Calculated properties

According to a mean-field microkinetic model on optB88-vdW//rev-vdW-DF2 (worse than guessing on published processes), thermal atomic layer deposition of rhodium on Rh(111) from rhodium acetylacetonate (Rh(acac)3) and NH3 (doses: 10 Pa for 2 s then 100 Pa for 10 s, with 5 s purges, acac: acetylacetonate) (remark: this model missed its lab check; the model has no sink for the precursor's carbon, so any that stays limits growth; self-limited growth, with solid C favoured) has a net GPC (Rh, 300 °C) of 0.18 atoms/nm².